Within HSE06 + one-dimensional multiphonon theory, the complex formed by Sn at the In position and N at the O position in IGZO (InGaZnO4) (No. 10) (ordered cation arrangement, In site coordinated by 6 O (mean bond 2.19 Å), O site coordinated by 1 Ga + 3 In (mean bond 2.15 Å), magnetization 1 μB in the +3 charge state and 2 μB in the +2 charge state, metastable geometry in the +2 charge state) (remark: it has rearranged away from the named sites; one charge is never the lowest (negative U); the pair isn't bound at some charges; one vibration describes it poorly; from an extrapolated curve; near or past the s-wave limit, so it only shows fast capture; such values missed their lab check badly, and real capture can be far faster) is found to have a direct MPE electron capture cross section at 450 K (initial charge +3) of 1.8e-13 cm².